Calculated properties

NiZnGa in Pnma, orthorhombic
functional: r²SCAN, with the LDA for the positron
positron lifetime in the perfect crystal: 118 ps

Y$_{2}$V$_{2}$O$_{7}$ in Fd$\bar{3}$m, cubic
functional: r²SCAN, with the LDA for the positron
positron lifetime in the perfect crystal: 140.1 ps

BaSrFe4O8 in P-31m
functional: r²SCAN, with the LDA for the positron
positron lifetime in the perfect crystal: 198 ps

C38-type MnAlGe
functional: r²SCAN, with the LDA for the positron
positron lifetime in the perfect crystal: 162 ps

Sc$_{2}$InS in P6$_{3}$/mmc, hexagonal
functional: r²SCAN, with the LDA for the positron
positron lifetime in the perfect crystal: 186 ps

Li$_{2}$ZrN$_{2}$ in P$\bar{3}$m1, trigonal, vacancy: N
functional: r²SCAN, with the LDA for the positron
positron lifetime in the perfect crystal: 158 ps
share of the positron within 2 Å of the missing N: 15 %